Crystal & Space group & Method & Mean specific surface energy of the Wulff polyhedron [J/m2] & Surface area fraction of the dominant form on the equilibrium crystal shape [%] & Degree of flatness of the equilibrium particle shape & Elongation of the crystal's equilibrium form & Sphericity (Wulff construction) & Nanoparticle formation energy (size 5 nm) [eV atom⁻¹] \\
\hline
monoclinic Sc$_6$AsS$_3$ & C2/m & r2SCAN & 0.778 & 67 & 1 & 1.02 & 0.81 & -1.411 \\